Calculated properties

Pnma PrScO3(100) on P42/mnm SnO2(100), fit 2 by r²SCAN+rVV10 -> work of separation 2.29 J m⁻², d_min (film–substrate) 2.01 Å, interface dipole barrier -1.48 eV
Ge0.46875Si0.53125/Ge0.875Si0.125 heterostructure, pseudomorphic on Ge(001) by HSE06 with spin–orbit coupling -> barrier height for electrons going from the first layer to the second layer 0.390 eV, barrier height for holes going from the first layer to the second layer -0.224 eV, calculated energy gap of the first layer 0.646 eV, calculated energy gap of the second layer 0.811 eV
Co(0001) on top of CaWO4(001) by r²SCAN+rVV10 with HSE06 band edges -> n-type Schottky barrier height 1.38 eV
Ag(001) on MgF2(110) (rutile structure) by r²SCAN+rVV10 with HSE06 band edges -> n-type Schottky barrier height 2.63 eV
tetragonal BaHI(001)/trigonal SnS2(0001) heterointerface by r²SCAN+rVV10 with HSE06 band edges -> barrier height for holes going from the film to the substrate 1.17 eV, barrier height for electrons going from the substrate to the film 2.38 eV
1L-LaOCl/1L-ZrNBr by r²SCAN+rVV10 with HSE06 band edges -> barrier height for electrons going from the bottom layer to the top layer 2.27 eV
hexagonal close-packed Lu(0001) on a fcc Cu(111) substrate, fit 3 by r²SCAN+rVV10 -> work of separation 3.43 J m⁻², d_min (film–substrate) 2.58 Å, contact potential -1.22 eV
H-phase Ti2AlN(10-10) on an orthorhombic GeS(100) substrate by r²SCAN+rVV10 (remark: this method failed a lab check: work of separation) -> work of separation 1.21 J m⁻²
monoclinic Al2O3(100)/cubic SrTiO3(100) heterointerface by r²SCAN+rVV10 with HSE06 band edges -> barrier height for holes going from the film to the substrate -0.263 eV, barrier height for electrons going from the substrate to the film 3.04 eV
face-centered cubic Rh(110) on a cubic ZnS(110) substrate by r²SCAN+rVV10 (remark: this method failed a lab check: work of separation) -> work of separation 2.38 J m⁻²
Zn0.75Mg0.25O/Mg0.25Cd0.0625Zn0.6875O heterostructure, pseudomorphic on GaN(10−10) by HSE06 with spin–orbit coupling -> barrier height for electrons going from the first layer to the second layer -0.145 eV, calculated energy gap of the first layer 3.03 eV, calculated energy gap of the second layer 2.87 eV
Fm-3m BaF2(111) on Fm-3m Mg2Si(111) by r²SCAN+rVV10 -> work of separation 1.18 J m⁻², d_min (film–substrate) 1.97 Å, interface dipole barrier -1.77 eV
1L-WSe2/1L-HfNBr by r²SCAN+rVV10 with HSE06 band edges (remark: this method failed a lab check: barrier for holes) -> barrier height for holes going from the bottom layer to the top layer -1.77 eV
rhombohedral LaCuO2(01-12) on a tetragonal Cu2CdSiTe4(103) substrate, fit 2 by r²SCAN+rVV10 -> work of separation 0.852 J m⁻², d_min (film–substrate) 1.67 Å, interface dipole barrier -1.64 eV
Fd-3m Lu2Sn2O7(110) on P42/nmc HfO2(100) by r²SCAN+rVV10 -> work of separation 1.98 J m⁻², d_min (film–substrate) 2.04 Å, interface dipole barrier 0.0681 eV
Mo0.75W0.25Se2 on WSSe by HSE06 with r²SCAN's spin-orbit shift -> calculated energy gap of the bottom layer 1.90 eV, calculated energy gap of the top layer 1.78 eV